First-principles data

[DFT-LDA] NaCl-type CaTe, at 1.5 GPa (remark: doubtful: it includes the strain energy of another functional's geometry): enthalpy per atom referenced to the NiAs-type polymorph = -41.01 meV per atom